Calculated properties

PBE-D3(BJ) gives ATS-type BPO4 at 345 K and 8 bar an excess energy over the quartz structure of 2.84 kJ/mol per T.